TaN (43$\bar{7}$4) twin boundary (WC type)
functional: r²SCAN + Landauer transport
remark: this method missed its lab check on pure metals' clean boundaries; a lower structure may exist; sensitive to the cell, as the crystal has few channels
RA: 69.6 fΩ m²
electron reflection coefficient R (mean): 69.3 %
Landauer–Büttiker conductance per unit area: 0.009959 ×10¹⁵ S/m²